Computed values

r²SCAN predicts that Ba4Mg4AsP3O2 in Amm2 (-4.5% biaxial strain in the (010) plane, other dimensions held) (remark: doubtful: two programs disagree under PBEsol) has a strain energy per atom of 43.38 meV atom⁻¹.
PET-OMat-S (machine-learned potential) predicts that La8P3NS3 in R-3m, rhombohedral (-1% (10-10) biaxial strain) has a strain energy per atom of 2.502 meV atom⁻¹ and a mean biaxial stress (tension positive) of -1.393 GPa.
MACE-MPA-0+D3(BJ) (machine-learned potential) gives UCdO4 in R-3m (+4.5% biaxial strain in the (0001) plane) a strain energy per atom of 28.28 meV atom⁻¹ and a mean biaxial stress (tension positive) of 7.442 GPa.
r²SCAN predicts that ScTiPd6 in P4/mmm, tetragonal (+2% (001) biaxial strain) has a strain energy per atom of 6.416 meV atom⁻¹ and a mean biaxial stress (tension positive) of 3.773 GPa.
MACE-MPA-0 (machine-learned potential) gives KNbO3 in Pm-3m (+1% uniaxial strain along [001]) a strain energy per atom of 1.257 meV atom⁻¹ and a uniaxial tensile stress (negative in compression) of 2.966 GPa.
PBEsol predicts that Tl2Ni3Se4 in Fmmm, orthorhombic ([010], [100] shear strain component = +2.4%) (remark: doubtful: it relaxed to a cell whose proportions differ from the given one's by over 8%) has a strain energy per atom of 0.606 meV atom⁻¹ and a τ of 0.391 GPa.
PET-OMat-S (machine-learned potential) gives Mg3Y2Co2 in Cmmm, orthorhombic ([100], [010] shear strain component = +3.6%) a strain energy per atom of 2.821 meV atom⁻¹ and a τ of 1.157 GPa.
optB88-vdW gives ordered Zr0.5Ti0.5S2 in P2/m, monoclinic (-1.5% (100) biaxial strain) a strain energy per atom of 5.080 meV atom⁻¹ and a mean biaxial stress (tension positive) of -2.622 GPa.
PET-OMat-S (machine-learned potential) gives Ni2CuSn in Fm-3m (+1% uniaxial strain along [110]) a strain energy per atom of -0.216 meV atom⁻¹ and a uniaxial tensile stress (negative in compression) of -0.437 GPa.
r²SCAN gives Pb4CdTe5 in I4/mmm, tetragonal (+2% (001) biaxial strain, out-of-plane dimension fixed) a strain energy per atom of 8.377 meV atom⁻¹ and a mean biaxial stress (tension positive) of 1.930 GPa.
PET-OMat-S (machine-learned potential) predicts that Co5PdAl6 in Cmmm, orthorhombic (+1.5% uniaxial strain parallel to [010]) has a strain energy per atom of 1.390 meV atom⁻¹ and a uniaxial tensile stress (negative in compression) of 2.592 GPa.
MACE-MPA-0 (machine-learned potential) predicts that Pt4Cu3Al in I4/mmm (+2% biaxial strain in the (001) plane) has a strain energy per atom of 4.034 meV atom⁻¹ and a mean biaxial stress (tension positive) of 2.107 GPa.
PBEsol predicts that MgHg2S3 in Cc, monoclinic (ε = +2.4% along [010], all other strain components zero) has a strain energy per atom of 3.614 meV atom⁻¹ and a uniaxial tensile stress (negative in compression) of 2.028 GPa.
mBEEF predicts that Mn2Ge in P63/mmc (-3% uniaxial strain along [0001]) (remark: doubtful) has a strain energy per atom of 8.850 meV atom⁻¹ and a uniaxial tensile stress (negative in compression) of -4.529 GPa.
SevenNet-l3i5 (machine-learned potential) gives Zr5S4 in I4/m, tetragonal (-0.75% (001) biaxial strain) a strain energy per atom of 1.266 meV atom⁻¹ and a mean biaxial stress (tension positive) of -1.288 GPa.
r²SCAN predicts that zinc-blende CdTe in F-43m (+4.5% shear strain between [001] and [110]) has a strain energy per atom of 4.473 meV atom⁻¹ and a τ of 0.899 GPa.
EAM (force field) gives hexagonal Mg2Ni in P6222 (+1.5% shear strain between [11-20] and [1-100]) a strain energy per atom of 0.235 meV atom⁻¹ and a τ of 0.262 GPa.
MACE-MPA-0 (machine-learned potential) gives CdZn2SeTe2 in P3m1, trigonal (ε = +1.5% along [11-20], all other strain components zero) a strain energy per atom of 1.424 meV atom⁻¹ and a uniaxial tensile stress (negative in compression) of 0.999 GPa.
PBEsol predicts that KC2N2I in C2/m, monoclinic (-1% uniaxial strain parallel to [010]) has a strain energy per atom of 0.095 meV atom⁻¹ and a uniaxial tensile stress (negative in compression) of -0.076 GPa.
r²SCAN predicts that Sr2SnO4 in P42/ncm (+1.2% biaxial strain in the (001) plane) has a strain energy per atom of 2.247 meV atom⁻¹ and a mean biaxial stress (tension positive) of 2.175 GPa.
r²SCAN gives SrSc2S3O in Cmc21, orthorhombic (+0.75% (001) biaxial strain) a strain energy per atom of 0.764 meV atom⁻¹ and a mean biaxial stress (tension positive) of 0.922 GPa.
rev-vdW-DF2 gives BaSrZrTiO6 in F-43m, cubic (+3% uniaxial strain parallel to [001]) a strain energy per atom of 9.238 meV atom⁻¹ and a uniaxial tensile stress (negative in compression) of 6.966 GPa.
PBEsol predicts that MgRhCo2C in P4/mmm, tetragonal (+2.25% (001) biaxial strain, out-of-plane dimension fixed) has a strain energy per atom of 17.37 meV atom⁻¹ and a mean biaxial stress (tension positive) of 10.44 GPa.
rigid-ion Morse (force field) predicts that gamma-dinickel orthosilicate (-1% uniaxial strain parallel to [111]) has a strain energy per atom of 0.885 meV atom⁻¹ and a uniaxial tensile stress (negative in compression) of -2.985 GPa.